First-principles data

magnesium indium telluride in Ama2 / v2-sregTM / hole effective mass m_h* harmonically averaged over directions: 0.525 m_e
HgPbS2 in P-4m2 / HSE06 (remark: doubtful) / hole effective mass m_h* harmonically averaged over directions: 0.858 m_e
Ti2PtNiGe2 in R3m / LDA / hole effective mass m_h* harmonically averaged over directions: 1.042 m_e
beta-cristobalite silicon dioxide in I-42d, [100], [001] shear strain component = +4.5% / GLLB-SC (remark: doubtful) / hole effective mass m_h* harmonically averaged over directions: 2.192 m_e
ordered LaTa0.5Nb0.5O4 in C2, (100)-plane biaxial strain: -0.8% / PBEsol (remark: doubtful) / hole effective mass m_h* harmonically averaged over directions: 2.254 m_e
rhombohedral BFO, [0001], [11-20] shear strain component = +3.6% / HSE06 (remark: doubtful) / hole effective mass m_h* harmonically averaged over directions: 1.635 m_e
GeIF3 in Cmc21, under 3 GPa / optB88-vdW (remark: doubtful) / hole effective mass m_h* harmonically averaged over directions: 1.341 m_e
scandium orthoaluminate in P63/mmc / WC / hole effective mass m_h* harmonically averaged over directions: 0.842 m_e